Computed values

1. WAlO4 (C2/m, No. 12), zinc incorporated on the aluminum sublattice (Zn_Al), 16.7% Zn-doped: DFT-HSE06 calculated widest gap near the Fermi level 1.659 eV, calculated gap between filled and empty levels 1.659 eV, net spin moment of the cell 1 μB, largest spin moment on one atom 0.413 μB
2. Y6ScAlN8 (P2/m, No. 10), neutral scandium-on-yttrium antisite defect (Sc_Y) (site 4 of 4), 32-atom simulation cell: DFT-r2SCAN mean outward shift of the defect site's first shell of neighbours -0.056 Å, largest shift of a host atom 0.057 Å
3. Ti2MoAu (Fm-3m), (110) surface, 8.9 Å film: DFT-PBEsol surface energy 2.17 J/m2
4. SnPtO4 (C2/m, No. 12), ultrathin sheet, number of layers: 3: OFR2 (remark: doubtful) mean electron effective mass 0.70 m_e
5. CrAl2 (I4_1/amd, No. 141), (001) surface plane, thickness t = 17.3 Å: DFT-HSE06 density of states within about 0.2 eV of the Fermi level 0.345 states/eV per atom, spin polarisation near the Fermi level -18.55 %, largest spin moment on one atom 3.810 μB
6. Cu5AuSn2 (Amm2, No. 38): DFT-PBEsol density of states within about 0.4 eV of the Fermi level 0.268 states/eV per atom
7. ordered In0.5Ga0.5P (R-3m, No. 166), (11-20) surface plane, thickness t = 6.0 Å: DFT-HSE06 calculated smallest direct gap 0.742 eV; vs experimental value: bulk In0.5Ga0.5P (alloy, F-43m): band gap 1.92 eV (298 K, totally disordered alloy, near 1:1 Ga:In)
8. PtAg3 (C2/m, No. 12), (010) surface plane, thickness t = 8.5 Å: DFT (LDA) (remark: doubtful: it includes the strain energy of another functional's geometry) surface energy 1.73 J/m2
9. Sc3FeIn3Ge2 (P-62m, No. 189): PET-OMat-S (machine-learned potential) lowest optical phonon at the zone centre (negative if imaginary) 93.57 cm⁻¹
10. Pd3Au (I4/mmm, No. 139), neutral palladium monovacancy (V_Pd) (site 1 of 2), 32-atom simulation cell: DFT-r2SCAN mean outward shift of the defect site's first shell of neighbours -0.041 Å, largest shift of a host atom 0.072 Å
11. Pt3Pd2Zn4 (P-3m1, No. 164), neutral palladium monovacancy (V_Pd), 36-atom simulation cell: DFT (LDA) density of states within about 0.4 eV of the Fermi level 0.315 states/eV per atom
12. Na2AgP (Cmcm, No. 63), neutral hydrogen in an interstitial position (H_i), 32-atom simulation cell: DFT-r2SCAN largest shift of a host atom 0.243 Å